At the DFT (LDA) level, neutral $\mathrm{v_{C}}$ (next to 3 Ti and 3 V) in tungsten titanium vanadium carbide (WTi$_2$VC$_4$) [R$\bar{3}$m] (32-atom cell, from the pure elements) (remark: doubtful: it includes the strain energy of another functional's geometry) shows an E$_{form}$ of 0.46 eV.

At the DFT-r2SCAN level, Ga$_6$P$_4$AsSb [P3m1] shows a computed largest spacing between adjacent energy levels near the Fermi level of 0.222 eV and a computed gap between the highest occupied and lowest unoccupied levels of 0.222 eV.

At the rev-vdW-DF2 level, neutral $\mathrm{V_{Ti}}$ in TiRh$_2$Pd intermetallic [P4/mmm] (32-atom cell, from the pure elements) (remark: doubtful: it includes the strain energy of another functional's geometry) shows an E$_{form}$ of 4.45 eV.

At the PBEsol+SOC level, $\mathrm{Sc_{V}}$ in magnesium metavanadate (MgV$_2$O$_6$) [C2/m] (1 in 6) (remark: doubtful) shows a maximum on-site orbital magnetic moment (absolute value) of 0.002 Bohr magnetons.

According to HSEsol, an AlInBP$_3$(010) slab [Imm2] (3.7 Å film) has an EA of 3.61 eV.

At the DFT-r2SCAN level, ScNi2Ge2 [I4/mmm] shows an E$_f$ of -0.61 eV per atom.

According to DFT-r2SCAN, Cu$_2$Hf$_2$GeSiSb$_2$ [P$\bar{4}$m2] has a density of states within about 0.4 eV of the Fermi energy of 0.223 states/eV per atom.

At the DFT (LDA) level, the (110) surface of TiCo$_2$Al$_3$ intermetallic [P4/mmm] (9.9 Å film) shows an E$_{vac}$ − E$_F$ of 4.61 eV.

At the DFT-HSE06 level, neutral $\mathrm{V_{Pt}}$ (next to 2 Mn, 8 Pt and 2 Y) in YMnPt$_6$ intermetallic [P4/mmm] (32-atom cell, from the pure elements) (remark: doubtful: it includes the strain energy of another functional's geometry) shows an E$_{form}$ of 1.75 eV.

According to rVV10, a two-dimensional structure of zirconium vanadium tin selenide (ZrVSnSe$_6$) [Cm] (2 layers) has a net spin moment of 0.11 μB per atom.

At the DFT-r2SCAN level, a NbSiSb(101) slab [P4/nmm] (6.6 Å film) shows a density of states within about 0.2 eV of the Fermi energy of 0.783 states/eV per atom.

According to DFT-r2SCAN, neutral $\mathrm{V_{Mg}}$ in potassium magnesium tin telluride (K$_2$MgSnTe$_4$) [I$\bar{4}$2m] (32-atom cell) has a computed largest spacing between adjacent energy levels near the Fermi level of 0.898 eV and a computed gap between the highest occupied and lowest unoccupied levels of 0.070 eV.

At the optB88-vdW level, Ba2CaMnO6 [Fm-3m] shows a density of states within about 0.4 eV of the Fermi energy of 0.589 states/eV per atom, a spin polarisation of the electronic states near the Fermi level of 59.92 % and a largest local spin magnetic moment μ$_{spin}$ of 1.100 Bohr magnetons.

According to DFT-r2SCAN, Fe substituting for Cu in Ba3Au4Cu2 [C2/m] (1 in 6) has a substitutional energy of 1.33 eV.

At the DFT-PBEsol level, the (11-20) surface of BaIrRhCu [R3m] (4.3 Å film) shows a surface energy γ of 1.52 J/m^2.

Measurements on TaB2 (P6/mmm) find a = 3.065, c = 3.283 Å (C32, 73 at% B, quenched). At the DFT-r2SCAN level, AlB2-type TaB2 [P6/mmm] shows a length of lattice vector a of 3.088 Å and a unit cell dimension c of 3.311 Å.

At the DFT-r2SCAN level, an Ag$_2$MgSiSSe$_3$(010) slab [Cm] (16.2 Å film) shows a VBM depth below vacuum of 5.95 eV.

According to HISS, the (100) surface of potassium europium palladium oxide (KEuPdO$_3$) [C2/m] (12.6 Å film) has a computed energy gap of 3.07 eV.

According to DFT-r2SCAN, neutral $\mathrm{Cu_{Y}}$ in yttrium platinum copper germanide (Y$_2$Pt$_3$CuGe$_4$) [P$\bar{4}$m2] (30-atom cell) has a mean outward NN displacement Δr around the defect of 0.003 Å and a largest displacement magnitude among host-lattice atoms of 0.079 Å.

At the r2SCAN+D3(BJ)-ATM level, the (11$\bar{2}$0) surface of yttrium silver sulfide (YAgS$_2$) [P3m1] (10.0 Å film) shows a VBM depth below vacuum of 5.24 eV.

At the DFT (LDA) level, the (10$\bar{1}$0) surface of Y$_3$PtZn$_2$ intermetallic [P$\bar{3}$m1] (8.5 Å film) shows a density of states within about 0.2 eV of the Fermi energy of 0.831 states/eV per atom.

At the DFT-HSE06 level, the (100) surface of tantalum aluminum germanide (Ta$_4$AlGe) [I422] (6.2 Å film) shows a density of states within about 0.2 eV of the Fermi energy of 0.836 states/eV per atom.

According to DFT-r2SCAN, a slab cut parallel to the (001) plane of lanthanum cobalt germanide (LaCoGe$_2$) (about 8 Å thick, with Cu for the outermost Co) has an E$_{vac}$ − E$_F$ of 3.77 eV.

At the DFT-HSE06 level, $\mathrm{Ag_{Pd}}$ (next to 2 Co, 5 Ni and 5 Pd) in Co$_2$Pd$_3$Ni$_3$ intermetallic [Cm] (1 in 9) shows a substitutional energy of 0.73 eV.